DFT results

HSE06 gives the Al<sub>i</sub><sup>×</sup> defect in ordered In<sub>0.625</sub>Al<sub>0.375</sub>Sb in Cm (simulation box of 48 atoms) a theoretical widest gap near the Fermi level of 0.584 eV and a theoretical gap between filled and empty levels of 0.000 eV.
r2SCAN+SOC gives the In<sub>Ag</sub> defect in AgCu<sub>8</sub> in I4/mmm (1/5 substitution) a density of states within about 0.4 eV of the Fermi level of 0.285 states/eV per atom.
r2SCAN gives a neutral C interstitial in TaPd6Zn in P4/mmm (32-atom cell) a largest shift of a host atom of 0.143 Å.
PET-OMat-S (machine-learned potential) predicts that La5FeAg2 in Pbam has an energy of formation of -0.13 eV per atom.
HSE06 predicts that the (010) surface of ordered GeSe<sub>0.5</sub>Te<sub>0.5</sub> in Cm (slab thickness = 8.1 Å) has an electron affinity of 3.95 eV.
HSE06 gives the Si<sub>B</sub> defect in CsB<sub>3</sub>H<sub>3</sub> in Fm-3m (1/24 substitution) a theoretical widest gap near the Fermi level of 4.266 eV, a net spin moment of the cell of 1 μB and a largest spin moment on one atom of 0.083 μB.
LAK predicts that Al substituting for Ge in a sheet of GeO (25% Al) has a theoretical gap between filled and empty levels of 1.311 eV.
HSE12 predicts that the (10-11) surface of AlB2-type yttrium diboride (slab thickness = 6.8 Å) has a theoretical band gap of 0.00 eV. Experimentally, bulk YB2 (P6/mmm) has a band gap of 0 eV (metallic, no gap).
WC predicts that TaRhNiZn in I-4m2 has a volume of 13.6 Å³ per atom.
r2SCAN+rVV10 predicts that the Mn<sub>Mo</sub> defect in TaMoSi in P-62m (1/9 substitution) has a density of states within about 0.4 eV of the Fermi level of 0.319 states/eV per atom.
HSE06+D3 predicts that Hf<sub>4</sub>ZrS<sub>5</sub>Se<sub>5</sub> in Cm has a theoretical smallest direct gap of 1.469 eV.
r2SCAN predicts that a neutral Li vacancy in a sheet of LiH2N (48-atom cell) (remark: doubtful) has a work function of 4.82 eV.